{"formula": "4H-SiC(0001) surface with one OH group bonded to each topmost Si", "case": "tricarbonyl(2,3-dimethylbutadiene)ruthenium adsorbed, cell footprint 0.98 nm²", "xc": "transition-state theory on optB88-vdW//r2SCAN+rVV10", "remark": "not checked against measurements; on the hexagonally stacked one of this polytype's two terraces", "log10 of the molecular desorption rate constant in s⁻¹ at 150 °C": 10.4, "log10 of the molecular desorption rate constant in s⁻¹ at 250 °C": 11.8, "log10 of the molecular desorption rate constant in s⁻¹ at 350 °C": 12.8}
{"formula": "TiN(111), with a full layer of O in the places of the next N, and H on one O in three", "case": "bis(ethylcyclopentadienyl)ruthenium adsorbed on a full inhibitor layer of 3-hexyne (bound by hexyne + H* → C6H11*; 3.1 per nm²), 1.62 nm² cell", "xc": "transition-state theory on r2SCAN+rVV10", "remark": "not checked against measurements; with estimated vibrations", "log10 of the molecular desorption rate constant in s⁻¹ at 150 °C": 11.9}
{"formula": "clean Cu(111) surface", "case": "trichloro(cyclopentadienyl)hafnium adsorbed on a full inhibitor layer of acetic acid (bound by AcOH → C2H3O2* + ½ H2; 6.7 per nm²), less one molecule per cell,, cell footprint 1.48 nm²", "xc": "transition-state theory on optB88-vdW//r2SCAN+rVV10", "remark": "not checked against measurements; the adsorbed precursor has a lower state, perhaps behind a barrier; with estimated vibrations", "log10 of the molecular desorption rate constant in s⁻¹ at 150 °C": 11.6, "log10 of the molecular desorption rate constant in s⁻¹ at 250 °C": 12.8}
{"formula": "clean Mo(110) surface", "case": "(cyclopentadienyl)indium adsorbed on a full inhibitor layer of butanethiol (bound by BuSH → C4H9S* + ½ H2; 5.9 per nm²), less one molecule per cell,, cell footprint 1.54 nm²", "xc": "transition-state theory on optB88-vdW//r2SCAN+rVV10", "remark": "not checked against measurements; with estimated vibrations", "log10 of the molecular desorption rate constant in s⁻¹ at 150 °C": 11.9, "log10 of the molecular desorption rate constant in s⁻¹ at 250 °C": 12.7}
{"formula": "Si(100)-(2×1), with one H on each dimer atom", "case": "tetraisopropoxohafnium adsorbed, 2.36 nm² cell", "xc": "transition-state theory on rev-vdW-DF2//r2SCAN+rVV10", "remark": "not checked against measurements", "log10 of the molecular desorption rate constant in s⁻¹ at 150 °C": 11.8}
{"formula": "amorphous SiO2 surface with an OH density of 4.1 nm⁻²", "case": "TiBr4 adsorbed on a full inhibitor layer of (dimethylamino)trimethylsilane (bound by SiMe3(NMe2) + H* → SiC3H9* + C2H7N; 2.8 per nm²), cell footprint 1.45 nm²", "xc": "transition-state theory on ωB97M-V//r2SCAN+rVV10", "remark": "not checked against measurements; one patch of a glass that a learned potential made; the slab has a lower form; with estimated vibrations", "log10 of the molecular desorption rate constant in s⁻¹ at 250 °C": 12.7}